First-principles data

Crystal; Space group; Functional; Distance to the convex hull [meV atom⁻¹]; Cohesive energy (E_coh) [eV atom⁻¹]; ρ_calc [g/cm3]
As2OS2; P-1; r2SCAN+rVV10; 66; 3.51; 3.81